Relaxed structures from a DFT study of these cases, among others:
- a bilayer of PtSSe (Se-Pt-S from the bottom) on PtSe2 in AbC AcB stacking; sites lettered from the bottom, anions in capitals, strained to a common lattice
- a bilayer of PtSSe (Se-Pt-S from the bottom) on PtSe2 in AbC BaC stacking; sites lettered from the bottom, anions in capitals, strained to a common lattice
- a bilayer of PtSSe (Se-Pt-S from the bottom) on PtSe2 midway between AbC AcB and AbC BaC stacking; sites lettered from the bottom, anions in capitals, strained to a common lattice
- a bilayer of PtSSe (Se-Pt-S from the bottom) on PtSe2 in AbC CbA stacking; sites lettered from the bottom, anions in capitals, strained to a common lattice
- a bilayer of PtSSe (Se-Pt-S from the bottom) on PtSe2 sliding from AbC AcB to AbC BaC stacking; sites lettered from the bottom, anions in capitals, strained to a common lattice
- a bilayer of PtSSe (Se-Pt-S from the bottom) on PtSe2 with its upper layer shifted 1/6 of the cell's long diagonal from AbC CbA stacking; sites lettered from the bottom, anions in capitals, strained to a common lattice
- a bilayer of PtSSe (Se-Pt-S from the bottom) on PtSe2 with its upper layer shifted 5/12 of the cell's long diagonal from AbC CbA stacking; sites lettered from the bottom, anions in capitals, strained to a common lattice
- a bilayer of PtSSe (Se-Pt-S from the bottom) on PtSe2 with its upper layer shifted 7/12 of the cell's long diagonal from AbC CbA stacking; sites lettered from the bottom, anions in capitals, strained to a common lattice

They can include metastable forms, forms that only their symmetry keeps from distorting, and reference structures, such as a clean host or a free molecule. Many lattices were held, and may come from another functional.

A free-standing sheet (2 Pt, 1 S and 3 Se atoms), relaxed in r2SCAN+rVV10:
6
Lattice="3.1573 -1.8229 0 3.1573 1.8229 0 0 0 23" pbc="T T F"
Se 0 0 6.949
Pt 2.105 0 8.299
Se 4.21 0 9.649
Se 4.21 0 13.515
Pt 2.105 0 14.844
S 0 0 16.051

A free-standing sheet (2 Pt, 1 S and 3 Se atoms), relaxed in r2SCAN+rVV10 with the layers' lateral shift held:
6
Lattice="3.1573 -1.8229 0 3.1573 1.8229 0 0 0 23" pbc="T T F"
Se 0.002 0 7.113
Pt 2.107 0 8.464
Se 4.206 0 9.813
Se 5.266 0 13.351
Pt 3.156 0 14.679
S 1.051 0 15.887

A free-standing sheet (2 Pt, 1 S and 3 Se atoms), relaxed in r2SCAN+rVV10:
6
Lattice="3.1573 -1.8229 0 3.1573 1.8229 0 0 0 23" pbc="T T F"
Se 0 0 7.362
Pt 2.105 0 8.716
Se 4.21 0 10.061
Se 0 0 13.101
Pt 4.21 0 14.429
S 2.105 0 15.637

A free-standing sheet (2 Pt, 1 S and 3 Se atoms), relaxed in r2SCAN+rVV10 with the layers' lateral shift held:
6
Lattice="3.1573 -1.8229 0 3.1573 1.8229 0 0 0 23" pbc="T T F"
Se 0 0 7.323
Pt 2.103 0 8.676
Se 4.212 0 10.022
Se 0.525 0 13.141
Pt 4.736 0 14.469
S 2.633 0 15.677

A free-standing sheet (2 Pt, 1 S and 3 Se atoms), relaxed in r2SCAN+rVV10 with the layers' lateral shift held:
6
Lattice="3.1573 -1.8229 0 3.1573 1.8229 0 0 0 23" pbc="T T F"
Se 0.001 0 7.29
Pt 2.104 0 8.643
Se 4.21 0 9.991
Se 1.053 0 13.174
Pt 5.261 0 14.5
S 3.158 0 15.709

A free-standing sheet (2 Pt, 1 S and 3 Se atoms), relaxed in r2SCAN+rVV10 with the layers' lateral shift held:
6
Lattice="3.1573 -1.8229 0 3.1573 1.8229 0 0 0 23" pbc="T T F"
Se 0.002 0 7.326
Pt 2.105 0 8.678
Se 4.208 0 10.027
Se 1.581 0 13.139
Pt 5.786 0 14.463
S 3.684 0 15.673

A free-standing sheet (2 Pt, 1 S and 3 Se atoms), relaxed in r2SCAN+rVV10:
6
Lattice="3.1573 -1.8229 0 3.1573 1.8229 0 0 0 23" pbc="T T F"
Se 0 0 7.366
Pt 2.105 0 8.718
Se 4.21 0 10.067
Se 2.105 0 13.099
Pt 0 0 14.423
S 4.21 0 15.633

A free-standing sheet (2 Pt, 1 S and 3 Se atoms), relaxed in r2SCAN+rVV10 with the layers' lateral shift held:
6
Lattice="3.1573 -1.8229 0 3.1573 1.8229 0 0 0 23" pbc="T T F"
Se 6.313 0 7.113
Pt 2.103 0 8.464
Se 4.213 0 9.814
Se 3.154 0 13.351
Pt 1.055 0 14.679
S 5.264 0 15.887

A free-standing sheet (2 Pt, 1 S and 3 Se atoms), relaxed in rev-vdW-DF2:
6
Lattice="3.1774 -1.8345 0 3.1774 1.8345 0 0 0 23" pbc="T T F"
Se 0 0 6.987
Pt 2.118 0 8.344
Se 4.237 0 9.702
Se 4.237 0 13.47
Pt 2.118 0 14.806
S 0 0 16.012

A free-standing sheet (2 Pt, 1 S and 3 Se atoms), relaxed in rev-vdW-DF2 with the layers' lateral shift held:
6
Lattice="3.1774 -1.8345 0 3.1774 1.8345 0 0 0 23" pbc="T T F"
Se 0.002 0 7.156
Pt 2.121 0 8.515
Se 4.232 0 9.87
Se 5.3 0 13.302
Pt 3.176 0 14.636
S 1.057 0 15.843

A free-standing sheet (2 Pt, 1 S and 3 Se atoms), relaxed in rev-vdW-DF2:
6
Lattice="3.1774 -1.8345 0 3.1774 1.8345 0 0 0 23" pbc="T T F"
Se 0 0 7.434
Pt 2.118 0 8.796
Se 4.237 0 10.146
Se 0 0 13.022
Pt 4.237 0 14.358
S 2.118 0 15.566

A free-standing sheet (2 Pt, 1 S and 3 Se atoms), relaxed in rev-vdW-DF2 with the layers' lateral shift held:
6
Lattice="3.1774 -1.8345 0 3.1774 1.8345 0 0 0 23" pbc="T T F"
Se 0 0 7.392
Pt 2.116 0 8.753
Se 4.239 0 10.105
Se 0.528 0 13.066
Pt 4.766 0 14.4
S 2.65 0 15.608

A free-standing sheet (2 Pt, 1 S and 3 Se atoms), relaxed in rev-vdW-DF2 with the layers' lateral shift held:
6
Lattice="3.1774 -1.8345 0 3.1774 1.8345 0 0 0 23" pbc="T T F"
Se 0.002 0 7.358
Pt 2.117 0 8.719
Se 4.237 0 10.072
Se 1.059 0 13.1
Pt 5.294 0 14.432
S 3.179 0 15.641

A free-standing sheet (2 Pt, 1 S and 3 Se atoms), relaxed in rev-vdW-DF2 with the layers' lateral shift held:
6
Lattice="3.1774 -1.8345 0 3.1774 1.8345 0 0 0 23" pbc="T T F"
Se 0.002 0 7.395
Pt 2.118 0 8.755
Se 4.234 0 10.111
Se 1.591 0 13.064
Pt 5.823 0 14.394
S 3.708 0 15.603

A free-standing sheet (2 Pt, 1 S and 3 Se atoms), relaxed in rev-vdW-DF2:
6
Lattice="3.1774 -1.8345 0 3.1774 1.8345 0 0 0 23" pbc="T T F"
Se 0 0 7.439
Pt 2.118 0 8.799
Se 4.237 0 10.156
Se 2.118 0 13.02
Pt 0 0 14.349
S 4.237 0 15.559

A free-standing sheet (2 Pt, 1 S and 3 Se atoms), relaxed in rev-vdW-DF2 with the layers' lateral shift held:
6
Lattice="3.1774 -1.8345 0 3.1774 1.8345 0 0 0 23" pbc="T T F"
Se 6.353 0 7.157
Pt 2.117 0 8.515
Se 4.241 0 9.871
Se 3.173 0 13.301
Pt 1.062 0 14.635
S 5.297 0 15.842

A free-standing sheet (2 Pt, 1 S and 3 Se atoms), relaxed in optB86b-vdW:
6
Lattice="3.1749 -1.833 0 3.1749 1.833 0 0 0 23" pbc="T T F"
Se 0 0 6.988
Pt 2.117 0 8.346
Se 4.233 0 9.704
Se 4.233 0 13.468
Pt 2.117 0 14.804
S 0 0 16.012

A free-standing sheet (2 Pt, 1 S and 3 Se atoms), relaxed in optB86b-vdW with the layers' lateral shift held:
6
Lattice="3.1749 -1.833 0 3.1749 1.833 0 0 0 23" pbc="T T F"
Se 0.002 0 7.155
Pt 2.119 0 8.514
Se 4.229 0 9.87
Se 5.295 0 13.301
Pt 3.173 0 14.637
S 1.056 0 15.845

A free-standing sheet (2 Pt, 1 S and 3 Se atoms), relaxed in optB86b-vdW:
6
Lattice="3.1749 -1.833 0 3.1749 1.833 0 0 0 23" pbc="T T F"
Se 0 0 7.43
Pt 2.117 0 8.792
Se 4.233 0 10.144
Se 0 0 13.025
Pt 4.233 0 14.361
S 2.117 0 15.57

A free-standing sheet (2 Pt, 1 S and 3 Se atoms), relaxed in optB86b-vdW with the layers' lateral shift held:
6
Lattice="3.1749 -1.833 0 3.1749 1.833 0 0 0 23" pbc="T T F"
Se 0 0 7.387
Pt 2.114 0 8.749
Se 4.235 0 10.102
Se 0.527 0 13.068
Pt 4.762 0 14.403
S 2.648 0 15.612

A free-standing sheet (2 Pt, 1 S and 3 Se atoms), relaxed in optB86b-vdW with the layers' lateral shift held:
6
Lattice="3.1749 -1.833 0 3.1749 1.833 0 0 0 23" pbc="T T F"
Se 0.002 0 7.355
Pt 2.115 0 8.715
Se 4.233 0 10.07
Se 1.058 0 13.102
Pt 5.29 0 14.435
S 3.177 0 15.645

A free-standing sheet (2 Pt, 1 S and 3 Se atoms), relaxed in optB86b-vdW with the layers' lateral shift held:
6
Lattice="3.1749 -1.833 0 3.1749 1.833 0 0 0 23" pbc="T T F"
Se 0.002 0 7.391
Pt 2.116 0 8.752
Se 4.231 0 10.108
Se 1.589 0 13.066
Pt 5.818 0 14.397
S 3.705 0 15.608

A free-standing sheet (2 Pt, 1 S and 3 Se atoms), relaxed in optB86b-vdW:
6
Lattice="3.1749 -1.833 0 3.1749 1.833 0 0 0 23" pbc="T T F"
Se 0 0 7.435
Pt 2.117 0 8.796
Se 4.233 0 10.153
Se 2.117 0 13.023
Pt 0 0 14.352
S 4.233 0 15.563

A free-standing sheet (2 Pt, 1 S and 3 Se atoms), relaxed in optB86b-vdW with the layers' lateral shift held:
6
Lattice="3.1749 -1.833 0 3.1749 1.833 0 0 0 23" pbc="T T F"
Se 6.347 0 7.156
Pt 2.115 0 8.514
Se 4.237 0 9.872
Se 3.171 0 13.301
Pt 1.061 0 14.635
S 5.293 0 15.844

A free-standing sheet (2 Pt, 1 S and 3 Se atoms), relaxed in LDA:
6
Lattice="3.149 -1.8181 0 3.149 1.8181 0 0 0 23" pbc="T T F"
Se 0 0 7.073
Pt 2.099 0 8.395
Se 4.199 0 9.717
Se 4.199 0 13.455
Pt 2.099 0 14.757
S 0 0 15.927

A free-standing sheet (2 Pt, 1 S and 3 Se atoms), relaxed in LDA with the layers' lateral shift held:
6
Lattice="3.149 -1.8181 0 3.149 1.8181 0 0 0 23" pbc="T T F"
Se 0.001 0 7.267
Pt 2.102 0 8.591
Se 4.195 0 9.912
Se 5.252 0 13.26
Pt 3.147 0 14.562
S 1.048 0 15.732

A free-standing sheet (2 Pt, 1 S and 3 Se atoms), relaxed in LDA:
6
Lattice="3.149 -1.8181 0 3.149 1.8181 0 0 0 23" pbc="T T F"
Se 0 0 7.582
Pt 2.099 0 8.91
Se 4.199 0 10.227
Se 0 0 12.941
Pt 4.199 0 14.246
S 2.099 0 15.418

A free-standing sheet (2 Pt, 1 S and 3 Se atoms), relaxed in LDA with the layers' lateral shift held:
6
Lattice="3.149 -1.8181 0 3.149 1.8181 0 0 0 23" pbc="T T F"
Se 0.001 0 7.539
Pt 2.097 0 8.866
Se 4.201 0 10.184
Se 0.523 0 12.986
Pt 4.723 0 14.289
S 2.627 0 15.46

A free-standing sheet (2 Pt, 1 S and 3 Se atoms), relaxed in LDA with the layers' lateral shift held:
6
Lattice="3.149 -1.8181 0 3.149 1.8181 0 0 0 23" pbc="T T F"
Se 0.002 0 7.504
Pt 2.097 0 8.831
Se 4.198 0 10.151
Se 1.049 0 13.022
Pt 5.246 0 14.322
S 3.152 0 15.495

A free-standing sheet (2 Pt, 1 S and 3 Se atoms), relaxed in LDA with the layers' lateral shift held:
6
Lattice="3.149 -1.8181 0 3.149 1.8181 0 0 0 23" pbc="T T F"
Se 0.003 0 7.544
Pt 2.099 0 8.87
Se 4.196 0 10.192
Se 1.576 0 12.983
Pt 5.77 0 14.281
S 3.675 0 15.455

A free-standing sheet (2 Pt, 1 S and 3 Se atoms), relaxed in LDA:
6
Lattice="3.149 -1.8181 0 3.149 1.8181 0 0 0 23" pbc="T T F"
Se 0 0 7.589
Pt 2.099 0 8.914
Se 4.199 0 10.239
Se 2.099 0 12.938
Pt 0 0 14.236
S 4.199 0 15.409

A free-standing sheet (2 Pt, 1 S and 3 Se atoms), relaxed in LDA with the layers' lateral shift held:
6
Lattice="3.149 -1.8181 0 3.149 1.8181 0 0 0 23" pbc="T T F"
Se 6.296 0 7.268
Pt 2.098 0 8.591
Se 4.202 0 9.913
Se 3.146 0 13.26
Pt 1.052 0 14.561
S 5.249 0 15.731

A free-standing sheet (2 Pt, 1 S and 3 Se atoms), relaxed in r2SCAN+rVV10 with the layers' lateral shift held:
6
Lattice="3.1573 -1.8229 0 3.1573 1.8229 0 0 0 23" pbc="T T F"
Se 3.158 1.821 7.209
Pt 2.104 -0.002 8.561
Se 4.21 0.004 9.91
Se 1.053 0.452 13.255
Pt 5.261 0.458 14.582
S 3.158 0.458 15.791
